Simulation summary

r2SCAN+rVV10 predicts that the etch step (*Si)3Si• + HBr(g) → (*Si)3SiBr + H(g) (the dangling bond taking Br from HBr) on Si(111), with one H on each top Si atom (1.15 nm² cell) has a product Si-Br bond length (new bond) of 2.26 Å.